Compound & Symmetry & Theory & Specific surface energy [J m⁻²] \\
\hline
CdCaSe2 (110) & P4/nmm, no. 129 & r2SCAN meta-GGA & 0.3 \\